Formula; Space group; Functional; Work function Φ [eV]
(112) Os2Ge3 surface; P-4c2, tetragonal; r²SCAN; 4.7
(10-1) TiV5 surface; P-1, triclinic; r²SCAN; 3.8